Calculated properties

PBEsol gives a sheet of Sn2ZrSe3S3 a harmonic mean of the directional hole effective masses of 0.313 mₑ and a mixing energy relative to isostructural ZrSn2S6 and ZrSn2Se6 sheets of -5.449 meV per atom. PBE gives Ba2AgLiF6 [Fm-3m] (remark: doubtful) a harmonic mean of the directional hole effective masses of 3.340 mₑ. PBE predicts that ordered CaZr0.5Ti0.5O3 [I4/m] (remark: doubtful) has a harmonic mean of the directional hole effective masses of 0.743 mₑ. PBEsol gives AlInO3 [R32] (remark: doubtful) a harmonic mean of the directional hole effective masses of 1.744 mₑ. PBE+D3(BJ) predicts that Ga6In6TeS2Se9 [P31m] has a harmonic mean of the directional hole effective masses of 0.186 mₑ and an excess enthalpy over a mechanical mixture of P3m1 In2Ga2SSe3 and P3m1 In2Ga2TeSe3 of -4.200 meV per atom. PBE gives Cd3Mg3S3TeSe2 [P31m] a harmonic mean of the directional hole effective masses of 0.469 mₑ, a Voigt–Reuss–Hill shear modulus of 15.58 GPa, a Hill-averaged Young's modulus of 42.10 GPa, a highest phonon frequency at q = 0 for the cell used in the calculation of 324.7 cm⁻¹ and an excess enthalpy over a mechanical mixture of P3m1 MgCdSTe and P3m1 MgCdSSe of -1.492 meV per atom. PBE gives Ni2ScLuSb2 [R3m] (remark: doubtful: the gap is so narrow that the bands may be inverted) a harmonic mean of the directional hole effective masses of 0.301 mₑ. PBE predicts that ordered Al0.5In0.5GaO3 [R3] (remark: doubtful) has a harmonic mean of the directional hole effective masses of 1.619 mₑ. PBEsol gives YInN2 [P3m1] a harmonic mean of the directional hole effective masses of 2.470 mₑ. PBEsol predicts that Cs4SnGeI7Cl5 [P1] has a harmonic mean of the directional hole effective masses of 0.786 mₑ and an excess enthalpy over a mechanical mixture of R-3m Cs4SnGeCl12 and R-3m Cs4SnGeI12 of 21.64 meV per atom. PBE+D3(BJ) predicts that ordered ZnSi0.5Ge0.5N2 [Pc] has a harmonic mean of the directional hole effective masses of 1.044 mₑ. LAK predicts that VScCa2O6 [I4/m] (remark: doubtful) has a harmonic mean of the directional hole effective masses of 2.439 mₑ.